* w-AlN, Ga atom occupying an Al lattice site neighboring a Ge atom occupying an Al lattice site, charge +1: DFT-r2SCAN Bader charge of one N atom 1.1 Å from the defect center -1.97 e, Bader charge of one N atom 2.0 Å from the defect center -2.14 e, avg. Bader charge (2 N sites, 2.5 Å from defect center) -2.20 e, avg. Bader charge (2 N sites, 3.0 Å from defect center) -2.14 e, Bader charge of one N atom 3.3 Å from the defect center -2.20 e, Bader charge of one Al atom 3.5 Å from the defect center 2.41 e